gas-phase abstraction Rh(MeCp)(chd) + OH → Rh(cyclo[C(CH2)CHCHCHCH])(chd) + H2O, chd: 1,3-cyclohexadiene
functional: ωB97M-V on a saddle from the learned potential OrbMol-v2
remark: not checked against measurements; DFT didn't confirm this saddle
relative electronic energy of the doublet TS (separated reactants = 0): 8.4 kJ/mol

bixbyite Y2O3, oxygen interstitial complexed with substitutional hafnium on the yttrium site (O(i)–Hf(Y)), C1 geometry, q = -2
functional: HSE06 at r2SCAN's lattice
bond length r(O–Hf) in the defect centre: 2.055 angstrom

reaction Ru(C6H6)(chd)* → Ru(C6H6)* + chd* on Ru(10-15) precovered with 5.9 NH per nm², 1.69 nm² cell, chd: 1,3-cyclohexadiene
functional: harmonic transition-state theory on r2SCAN+rVV10//rev-vdW-DF2
remark: the same calculation in rev-vdW-DF2 missed its lab check on clean surfaces' barriers; the barrier may be far too high, as the path may not begin at the reactant's lowest pose; the layer rearranges into a higher form than its reference, and a lower one may exist; the search may have missed a lower arrangement of the layer; DFT didn't follow the whole path; may be too fast, as any rise to the separated fragments isn't counted
log10 of the reactive sticking probability at 300 °C, assuming no blocking by the layer: 0.0

Ge (#227), substitutional In on the Ge site at the Lomer dislocation core, Burgers vector 1/2⟨110⟩, line along ⟨110⟩, glide plane (001), core structure: 5/7 ring, one defect per 16.1 Å of line
functional: DFT (r2SCAN)
remark: this method missed its lab check in Si; the clean dislocation would itself be charged; the crystal between the cell's cores is strongly sheared
defect–dislocation interaction energy at defect charge q = -1, with attraction counted as positive: 1.16 eV

monoclinic HfO2, oxygen vacancy complexed with substitutional tungsten on the hafnium site (V(O)–W(Hf)), on O bonded to 4 Hf at 2.20 Å on average, magnetization 2 μB per cell at charge 0 and 3 μB per cell at charge -1, not the lowest-energy form at charge -1
functional: HISS
remark: the host also self-traps holes; such values missed their lab check
emission linewidth at 0 K for hole capture by the -1 charge state: 0.47 eV

Mg at the Σ11 (332)[1-10] symmetric tilt grain boundary in fcc Cu, substituting for Cu, 0.83 solute atoms per nm²
functional: r2SCAN + Landauer transport
remark: this method missed its lab check on pure metals' clean boundaries; may not be converged
added area-specific resistance vs. the undoped boundary: -0.003 fΩ m²
RA product: 0.179 fΩ m²
average probability of electron reflection: 16.7 %
Landauer conductance per unit cross-sectional area: 0.9338 ×10¹⁵ S/m²

(110)-oriented silicon with hydrogen surface termination outside the reaction site, band of the bend of SiH bonded to Ge and two Si (2 modes per cell) at the reacting site before the step Br* + H* → HBr(g) (at two bonded surface atoms (Ge-Br and Ge-H)), cell area 1.3 nm²
functional: r2SCAN+rVV10
remark: not checked against measurements
IR intensity per cell from the dynamic dipole normal to the surface: 1.7 km/mol

Mo(CO)6 adsorbed on GaN(0001), with NH2 on three in four of the top Ga atoms and NH3 on the rest, coverage 0.95 per nm², intact
functional: r2SCAN+rVV10
remark: the slab has an unscreened polarization field
shortest adsorbate-surface O(ads)···H(surf) contact (non-bonded): 2.57 angstrom

[Ba(C2H3O2)(H2O)8]⁺ in aqueous solution, tricapped trigonal prismatic, singlet, ligand bound by 1 carboxyl O; ligand, in any protonation state: acetate
functional: ωB97M-V/SMD//B3LYP-D4 with no outer waters
IAO net charge q(Ba): 1.82 e
intrinsic atomic orbital charge on the acetate ligand: -0.83 e
average IAO charge per water ligand: 0.00 e
q_IAO(most positive H): 0.422 e

bare Co(0001), C atom (in C2H5N; bonded to 2 H and N, and to 2 Co of the surface) of the adsorbed product of the step NMe2* → MeN=CH2* + H* (earlier: NMe2 is adsorbed alone), coverage 1.19 per nm²
functional: RPBE ΔSCF on r2SCAN+rVV10 geometries
remark: its lab check passed, but had no case like this; the product may have lower forms
C 1s binding energy (referenced to the Fermi level, calibrated to one measured line): 284.89 eV

clean Rh(111) surface, I atom (in I3Ti; bonded to Ti, and to 3 Rh of the surface; one of 2 alike) of reacted TiI4 (split into I3Ti (on Rh) and I (on Rh)), surface coverage 1.01 nm⁻²
functional: r2SCAN+rVV10
remark: other products may be lower
r(I-Ti): 3.01 angstrom
minimum adsorbate–substrate bond length d(I–Rh): 2.68 angstrom
longest adsorbate–surface I–Rh bond: 2.88 angstrom
vertical distance above the highest heavy atom of the adsorbate-free surface: 2.3 angstrom

Zn impurity at the Σ7 (321)[-111] symmetric tilt grain boundary of face-centered cubic Ir, solute coverage of one atom per 0.83 nm²
functional: DFT (PBEsol)
remark: the same calculation in r2SCAN missed its lab check
minimum segregation energy over all sites, relative to a substitutional site in bulk Ir (negative if bound): -0.20 eV

amorphous In-Ga-Zn-O (In:Ga:Zn = 1:3:6), O atom (bonded to 3 Zn; 3.45 Å from the defect) at an O vacancy holding two H (charge +2; as one H on metal and a hydroxyl; the missing O was bonded to 2 Ga and 1 Zn; nearest metals Ga at 1.8 Å, Ga at 1.9 Å, Zn at 2.6 Å, Zn at 3.2 Å and Ga at 3.4 Å)
functional: LAK on r2SCAN geometries
remark: such values missed their lab check; a learned potential made the glass
¹⁷O quadrupole coupling constant (C_Q): 3.68 MHz

amorphous Ga-Zn mixed oxide with a molar Ga-to-Zn ratio of 1:1, Ga atom (bonded to 4 O; 3.00 Å from the defect) at interstitial H (charge -1; as a hydroxyl; nearest metals Ga at 2.4 Å, Zn at 2.5 Å, Zn at 2.5 Å, Ga at 2.8 Å and Ga at 3.0 Å)
functional: HSE06 on r2SCAN geometries
remark: such values missed their lab check; a learned potential made the glass; metals trap two of the electrons
gallium-71 quadrupolar coupling C_Q: -14.7 MHz

(10-10)-oriented HfS2 surface (#164), 1T polytype, 15.7 Å slab, with a stepped cut in a cell of 3.63 × 11.75 Å, for the outermost S atom
functional: r2SCAN+rVV10
remark: may depend on the slab's thickness
q_Bader: -0.99 e
minimum S-Hf distance: 2.406 angstrom

[Ce(H3SiO4)(H2O)7]^3+ + H3SiO4^- <=> [Ce(H3SiO4)2(H2O)6]^2+ + H2O (aqueous), ligand, in any protonation state: silicate
functional: PBE0-D3(BJ)/SMD//B3LYP-D4 with 12 explicit outer waters
remark: the same calculation in ωB97M-V/SMD missed its lab check; the method's mean absolute error on like measurements is 3.3 log units
log10 of the stability constant at 25 °C: 9.8

ordered Hf0.5Zr0.5O2 (#7), substitutional rhodium on the hafnium site (Rh(Hf)), spin state with total moment 1 μB for defect charge -2 and 0 μB for defect charge -3, metastable form of the defect at charge -3
functional: hybrid DFT (HSE06)
remark: a lower electronic state was found; one vibration describes it poorly; the host also self-traps holes; such barriers missed their lab check, and real ones can be far lower
Marcus barrier height for hole trapping at the defect with charge -3: 2.02 eV

single aluminum vacancy near the interface of fully strained Al0.25Ga0.75N on (0001)-oriented GaN, interface 1 (Ga-polar (0001) GaN vs Al0.25Ga0.75N), 4.2 Å into Al0.25Ga0.75N, 4 N nearest neighbours
functional: HISS
remark: one site in one model; a metastable level in HSE06; the defect moves or rebonds away from this site; the same calculation in HSE06 missed its lab check
+3/0 trap level above the GaN valence band edge: 1.15 eV

OH⁻-induced splitting of SiF3-NHSi(CH3)3 (SiCN model cluster) at its Si–N bond under aqueous conditions, with 3 extra explicit water molecules and 1 M etchant, via an associative route other than the lowest route identified
functional: LC-ωPBE-D3(BJ)/SMD//B3LYP-D4
remark: this method missed its lab check; ωB97M-V's Si-N barriers are far below those from measured etch rates
Gibbs free energy of activation ΔG‡ at 25 °C for the greatest climb from the reactants or any previously reached minimum: 55.2 kJ/mol

a-GaF3, reaction Ga* + 3 F* + 3 H(Me2amd)(g) → Ga vacancy + Ga(Me2amd)3(g) + 3 HF(g) (Me2amd = N,N'-dimethylacetamidinate) at a top Ga atom (originally bonded to 5 F), 1.39 nm² surface cell
functional: RPBE//r2SCAN+rVV10
remark: r2SCAN+rVV10 missed its lab check on which materials etch; one site of one small amorphous model
net reaction energy per atom removed: 2.51 eV

amorphous In-Ga-Zn-O (In:Ga:Zn = 2:1:2), In atom (with a share of the trapped electrons; neighbours O at 2.08, 2.13, 2.13 and 2.32 Å; H at 2.36 Å; nearest metal Ga at 2.78 Å; 2.23 Å from the defect) at an O vacancy with one H 2.2 Å away (charge -1; as H on metal; the missing O was bonded to 3 In and 1 Ga; the metals nearest to the vacant site are Ga at 1.6 Å, In at 2.2 Å, In at 2.5 Å, In at 2.5 Å and Ga at 3.4 Å)
functional: LAK on r2SCAN geometries
remark: such values missed their lab check, which had only other elements; a learned potential made the glass; it may ionize in a larger cell; metals trap two of the electrons, and in HSE06 such forms are almost never as stable as charge +1
indium-115 quadrupolar coupling C_Q: 197 MHz
η_Q: 0.63

4H-SiC, substitutional vanadium on the silicon site complexed with substitutional aluminum on the silicon site, 4H polytype, charge -1, spin 1/2, on the hexagonal site of Si and the quasi-cubic site of Si, about Cs symmetry, nucleus: V with 4 C at 1.92 to 1.98 Å, part of the defect and with the most spin
functional: DD-PBE0 on HSE06 geometries
spin density integrated over the atom's Voronoi cell: 0.983 electrons

clean Mo(110) surface, band of the antisymmetric W-Cl stretch of Cl bonded to Mo and W (one mode per cell) at the reacting site after the step WCl5 → WCl4* + Cl*, cell area 1.1 nm²
functional: r2SCAN+rVV10
remark: such values missed their lab check in r2SCAN+rVV10; the product may have lower forms
band position (harmonic approximation): 308 1/cm

the reaction SiH3Cl* → SiH2Cl* + H* on Si-terminated Mo3Si(110) precovered with 3.0 CO per nm², 1.35 nm² cell
functional: rev-vdW-DF2
remark: not checked against measurements
reaction energy E_rxn, non-interacting separate adsorbates: 0.17 eV

interstitial H near the a-La2O3/a-SiO2 interface, at a depth of 1.6 Å in amorphous La2O3 from interface 2, bonded to 1 La + 1 O for q = +1 and to 4 La for q = -1
functional: HISS
remark: one site in one model; shallow levels aren't counted; includes a wider rearrangement of the stack; its depth differs with its charge
most stable defect charge state with the Fermi energy at the amorphous La2O3 valence-band edge: 1 e
thermodynamically stable charge state for E_F at the a-La2O3 CBM: -1 e

amorphous In-Ga-Zn oxide (In:Ga:Zn = 2:1:1), O atom (bonded to 4 In; 2.92 Å from the defect) at an O vacancy (charge +2; the missing O was bonded to 3 In and 1 Ga; nearest metals In at 2.2 Å, In at 2.3 Å, Ga at 2.4 Å, In at 2.5 Å and In at 3.3 Å)
functional: DFT (r2SCAN)
remark: such values missed their lab check; a learned potential made the glass
¹⁷O quadrupole coupling constant (C_Q): 2.86 MHz
η_Q: 0.46

polar orthorhombic (Pca21) Hf0.5Zr0.5O2 with Gd on 12.5% of the cation sites and compensating vacancies on 3.12% of the O sites, in-plane lattice fixed to the polar phase's (001) plane at 0% biaxial strain, most stable orientation of this phase, one Hf14Zr14Gd4O62 special quasirandom structure
functional: DFT (PBEsol)
remark: not checked against measurements
shortest pseudocubic lattice parameter: 5.080 angstrom
intermediate pseudo-cubic cell parameter: 5.129 angstrom
pseudocubic long-axis length: 5.257 angstrom

metal–ferroelectric–metal stack (P4mm PbTiO3 (001) film, CoAl (001) electrodes with Co termination, short-circuited), 16 cation planes thick, ending in TiO2 below and PbO above, CsCl-type CoAl strained to fit the film, abrupt single-domain model, polarized away from the top interface, planes counted from the interface that the polarization points away from
functional: r2SCAN+rVV10
remark: not checked against measurements
local density of states at the Fermi energy in cation plane 13: 0.0040 per eV per cation
local density of states at the Fermi energy in cation plane 14: 0.43 per eV per cation
local density of states at the Fermi energy in cation plane 15: 0.0081 per eV per cation
local density of states at the Fermi energy in cation plane 16: 0.22 per eV per cation

the reaction cyclo[C(CHCH2)CHCHCHCH]* → cyclo[C(CHCH)CHCHCHCH]* + H* on Ni/Si-terminated NiSi(010) (axes b < a < c)
functional: RPBE//rev-vdW-DF2
activation energy from the adsorbed reactant: 1.85 eV

InP (F-43m) at a substitutional C doping level of 3.1×10²⁰ cm⁻³ (In-site dopant fraction x = 1.56%), r2SCAN+rVV10 cell dimensions of the dopant-free crystal, periodic dopants in the neutral charge state, local point group 3m
functional: DFT (r2SCAN)
remark: not checked against measurements; another form is close in energy, and other methods may prefer it
mean C nearest-neighbour bond length: 2.174 angstrom
shortest C nearest-neighbor distance: 1.865 angstrom
max. C NN distance: 3.099 angstrom
magnitude of the C off-centring from the lattice site: 0.71 angstrom
total magnetization per dopant atom: 1 Bohr magnetons
mean bond distance between the atom to be replaced and its first neighbours in the perfect host crystal: 2.549 angstrom

HfB2 (P6/mmm), Si migration by the vacancy mechanism, on Hf's site, paired with a vacancy of Hf
functional: DFT (r2SCAN)
remark: not checked against measurements; activation energies built on it missed their lab check
migration barrier within the (001) plane: 4.86 eV
upper bound on the migration barrier for three-dimensional diffusion: 8.58 eV
highest saddle-point energy for solute jumps, relative to the most stable solute–vacancy pair: 4.86 eV

InAlP2 (P-4m2), interstitial O
functional: hybrid DFT (HSE06)
remark: a lower state may be missing; this method missed its lab check
charge-state transition level (−2/0) referenced to the VBM: 1.75 eV
charge-state transition level (−2/0) under the CBM: 0.52 eV